| crystal | symmetry | case | method | remark | result |
|---|---|---|---|---|---|
| Ba2 Hf1 O6 Pb1 | P4/mmm | - | PBE | - | calculated minimum direct band gap 1.381 eV |
| Se2 Sn3 Te1 | P-3m1 | - | HSE06 | doubtful: the step to a band edge, which was taken from another method's bands, may not hold here | calculated band gap 0.00 eV |
| As4 Ca1 Mg1 Zn4 | P2/m | biaxial ε∥ = -3.6%, (001) plane | PBEsol | without LO-TO splitting | highest Γ-point phonon frequency 248 cm^-1 |
| Nb1 O6 Sn1 Sr2 | P4/mmm | - | MACE-MPA-0 (machine-learned potential) | - | C44 59.08 GPa |
| Ga1 In3 S4 | Cmmm | with the lattice vectors of In3GaSe4 | WC | - | calculated band gap 0.00 eV |
| La3 N3 O4 Ta2 | I-4m2 | [110] axis strained uniaxially by -2.25% | r²SCAN | - | density of states within about 0.4 eV of the Fermi energy 0.253 states/eV per atom; strain energy 4.623 meV atom⁻¹; uniaxial stress σ (positive in tension) -4.634 GPa |
| Se3 W1 | P4/mbm | - | PBE | doubtful: it includes the strain energy of another functional's geometry | formation enthalpy 0.03 eV per atom |
| zinc-blende AlP | F-43m | +0.75% biaxial strain in the (001) plane | r²SCAN | - | softest optical mode frequency at q = 0 (negative if unstable) 433.3 cm^-1 |